DFT results

formula, symmetry, system, theory, remark, result
Ge2SiC, Pm, -, optB88-vdW, -, density of states within about 0.4 eV of the Fermi energy 0.073 states/eV per atom
MnCo3Al2, P-3m1, "Zn substituting for Al (site 3 of 3), 1 in 12", r²SCAN, doubtful, lattice constant a 4.020 angstrom; c lattice constant 9.864 angstrom; mean dopant-site bond length (CN = 8) 2.466 angstrom; relative change in volume per atom 0.807 %
TaCo2Cu, P4/mmm, -, HISS, -, density of states within about 0.4 eV of the Fermi energy 0.163 states/eV per atom
Ba2AuN2, C2/c, -, GGA-PBEsol, -, mean atomic volume 24 Å³/atom